Crystal; Space group; Case; Method; Remark; Result
Zr2HfSe6; Immm; -; DFT-PBEsol; doubtful; N(E) within ~0.2 eV of E_F 0.362 states/eV per atom
HfTi4N5; R-3m; -1.5% uniaxial strain along [11-20]; r2SCAN+D3(BJ); -; N(E) within ~0.2 eV of E_F 0.405 states/eV per atom
L12 GaPt3; Pm-3m; +1.5% uniaxial strain along [111], other dimensions held; DFT-PBEsol; -; "N(E) within ~0.2 eV of E_F 0.646 states/eV per atom; average Fermi velocity 3.479 10⁵ m/s; E_strain 3.902 meV atom⁻¹; applied uniaxial stress (σ > 0 for tension) 5.598 GPa"
Hg4TeSeS2; Fmm2; on the lattice of In4TeSeS2; DFT-PBEsol; doubtful; N(E) within ~0.2 eV of E_F 0.275 states/eV per atom
RhCu; P63/mmc; -; DFT-PBE; -; "N(E) within ~0.2 eV of E_F 1.413 states/eV per atom; average Fermi velocity 2.832 10⁵ m/s; orientationally averaged unscreened plasma frequency 5.987 eV; bare in-plane plasma frequency ω_p,ab 6.795 eV; intraband plasma frequency ω_p (E ∥ c) 3.897 eV; orientation-averaged ρλ product 5.928 10⁻¹⁶ Ω m²"
Co6MoW; P-6m2; at 10 GPa; DFT-PBE; -; "N(E) within ~0.2 eV of E_F 0.773 states/eV per atom; spin polarisation of the electronic states near the Fermi level -1.83 %; maximum local spin moment 0.301 μ_B"
B1 lanthanum monoarsenide; -; +1.5% biaxial strain in the (001) plane; DFT-PBE; doubtful; N(E) within ~0.2 eV of E_F 0.083 states/eV per atom
HfMgCu2S4; P-3m1; -; DFT (r2SCAN); -; N(E) within ~0.2 eV of E_F 0.461 states/eV per atom